Calculated properties

Crystal & System & Functional & Shortest Ru–S separation, defect charge +2 [Å] & Shortest Ru–Zn separation, defect charge +1 [Å] & Shortest Ru–Zn separation, defect charge 0 [Å] & Shortest Ru–S separation, defect charge -1 [Å] \\
\hline
zinc-blende ZnS & Ru_i center & hybrid DFT (HSE06) & 2.57 & 2.55 & 2.49 & 2.29 \\